Computed values

compound; system; theory; remark; highest filled level relative to the vacuum (on the atom's side) [eV]; lowest empty level relative to the vacuum (on the atom's side) [eV]
one K atom on an ideal, vacancy-free GaSe ML membrane (freestanding); where it lands, in a periodic sheet of 64 atoms; r2SCAN+rVV10; the spin state depends on the k-mesh; -2.44; -2.36
one Ag atom on suspended single-layer 1H-MoSe2 with a vacancy cluster of one Mo plus three nearest-neighbour Se atoms, cut from the top face; where it lands from above, in a periodic sheet of 77 atoms; r2SCAN+rVV10; -; -5.19; -4.68
one Pt atom on free-standing pristine monolayer h-BN, at 4% biaxial tension; where it lands, in a periodic sheet of 72 atoms; HSE06+rVV10 on r2SCAN+rVV10 geometries; -; -5.97; -2.96
one In atom on defect-free freestanding single-layer 1H-MoTe2; where it lands, in a periodic sheet of 63 atoms; r2SCAN+rVV10; -; -3.75; -3.59
single Mg atom on a freestanding h-BN sheet, one layer thick, with one B atom removed; where it lands, in a periodic sheet of 71 atoms; HSE06+rVV10 on r2SCAN+rVV10 geometries; -; -5.61; -4.72
one Fe atom on free-standing monolayer 1T-PtSe2 with one Pt vacancy; where it lands from above, in a periodic sheet of 47 atoms; r2SCAN+rVV10; -; -5.79; -4.79
one Al atom on defect-free freestanding single-layer 1H-WS2; where it lands, in a periodic sheet of 81 atoms; r2SCAN+rVV10; the spin state depends on the k-mesh; -3.86; -3.79
single Sn atom on freestanding pristine hexagonal bilayer SiO2; where it lands, in a periodic sheet of 84 atoms; r2SCAN+rVV10; -; -4.16; -3.09
one Rh atom on free-standing monolayer 1H-WS2 with two neighbouring empty S columns; where it lands, in a periodic sheet of 77 atoms; r2SCAN+rVV10; -; -5.45; -4.92
one calcium atom on an unsupported 1H-WS2 monolayer with a pair of sulfur vacancies stacked directly above one another in the two faces; where it lands, in a periodic sheet of 79 atoms; HSE06+rVV10 on r2SCAN+rVV10 geometries; -; -4.67; -3.37
single W atom on a freestanding h-BN sheet, one layer thick, with one B atom removed; where it lands, in a periodic sheet of 71 atoms; HSE06+rVV10 on r2SCAN+rVV10 geometries; -; -4.63; -1.77
one Al atom on free-standing pristine monolayer 1T-ZrS2; where it lands, in a periodic sheet of 48 atoms; HSE06+rVV10 on r2SCAN+rVV10 geometries; -; -5.15; -4.90
Ag adatom on free-standing 1H-WSe2 monolayer with a WSe_6 vacancy, one W removed with all six nearest Se; where it lands, in a periodic sheet of 74 atoms; HSE06+rVV10 on r2SCAN+rVV10 geometries; -; -5.55; -4.81
single Mo atom on S-deficient freestanding monolayer 1H-MoS2, one S atom removed from the top surface; where it lands from above, in a periodic sheet of 80 atoms; HSE06+rVV10 on r2SCAN+rVV10 geometries; -; -5.99; -4.42
one Cr atom on free-standing monolayer 1H-MoS2 with a vacancy of one Mo and three of its S neighbours (cut from the upper face); where it lands from above, in a periodic sheet of 77 atoms; HSE06+rVV10 on r2SCAN+rVV10 geometries; -; -6.25; -5.27
one cobalt atom on an unsupported 1H-MoSe2 monolayer with a pair of selenium vacancies stacked directly above one another in the two faces; where it lands, in a periodic sheet of 79 atoms; HSE06+rVV10 on r2SCAN+rVV10 geometries; -; -5.20; -4.02
Ca adatom on free-standing 1H-MoS2 monolayer with a MoS_6 vacancy, one Mo removed with all six nearest S; where it lands, in a periodic sheet of 74 atoms; HSE06+rVV10 on r2SCAN+rVV10 geometries; -; -5.90; -5.02
isolated Na atom on suspended defect-free single-layer 2H-MoS2, strained 4% biaxially in tension; where it lands, in a periodic sheet of 81 atoms; HSE06+rVV10 on r2SCAN+rVV10 geometries; the spin state depends on the k-mesh; -4.55; -4.23
one Pt atom on free-standing monolayer 1T-PtSe2 with one Pt vacancy; where it lands from above, in a periodic sheet of 47 atoms; r2SCAN+rVV10; -; -5.21; -4.67
single Cu atom on free-standing ML 1T-HfS2 with a top-bottom S vacancy pair at the shortest possible separation; where it lands, in a periodic sheet of 46 atoms; r2SCAN+rVV10; -; -5.03; -4.93
one Zn atom on unsupported monolayer 1H-MoS2 with a 21.8° tilt boundary of pentagon-heptagon pairs, S-S bonded; where it lands, in a periodic sheet of 120 atoms; HSE06+rVV10 on r2SCAN+rVV10 geometries; the cell has a second, opposite boundary; -5.78; -5.41
one Y atom on free-standing monolayer 1T-PtSe2 with one Se vacancy in the upper face; where it lands from above, in a periodic sheet of 47 atoms; r2SCAN+rVV10; -; -5.12; -5.02
one niobium atom on an unsupported 1H-WSe2 monolayer with a pair of selenium vacancies stacked directly above one another in the two faces; where it lands, in a periodic sheet of 79 atoms; HSE06+rVV10 on r2SCAN+rVV10 geometries; -; -4.71; -3.84
single W atom on Se-deficient freestanding monolayer 1H-MoSe2, one Se atom removed from the top surface; where it lands from above, in a periodic sheet of 80 atoms; r2SCAN+rVV10; -; -5.08; -4.35
single Sc atom on S-deficient freestanding monolayer 1H-WS2, one S atom removed from the top surface; where it lands from above, in a periodic sheet of 80 atoms; HSE06+rVV10 on r2SCAN+rVV10 geometries; -; -5.21; -4.08
one chromium atom on an unsupported 1H-WS2 monolayer with two neighbouring sulfur vacancies on the upper side; where it lands from above, in a periodic sheet of 79 atoms; HSE06+rVV10 on r2SCAN+rVV10 geometries; -; -5.38; -4.31
isolated Ti atom on free-standing monolayer h-BN with a 55-77 Stone-Wales defect; where it lands from above, in a periodic sheet of 72 atoms; r2SCAN+rVV10; the atom heals the defect; -3.42; -2.61
single Fe atom on free-standing ML 1T-HfS2 with a top-bottom S vacancy pair at the shortest possible separation; where it lands, in a periodic sheet of 46 atoms; r2SCAN+rVV10; -; -5.01; -4.90
one Rh adatom on freestanding monolayer h-BN with a ring vacancy of six atoms whose 6 edge atoms each bear one H; where it lands, in a periodic sheet of 72 atoms; HSE06+rVV10 on r2SCAN+rVV10 geometries; -; -5.00; -2.39
one Cs atom on defect-free freestanding single-layer 1H-WS2; where it lands, in a periodic sheet of 81 atoms; HSE06+rVV10 on r2SCAN+rVV10 geometries; the spin state depends on the k-mesh; -2.78; -2.54
one W atom on a substrate-free InSe single layer with an isolated Se vacancy in the uppermost Se plane; where it lands from above, in a periodic sheet of 63 atoms; HSE06+rVV10 on r2SCAN+rVV10 geometries; -; -5.72; -4.43
one Ni atom on a suspended 1H-MoS2 monolayer having a single upper-face S vacancy, with 6% biaxial tensile strain; where it lands from above, in a periodic sheet of 80 atoms; r2SCAN+rVV10; -; -5.67; -5.22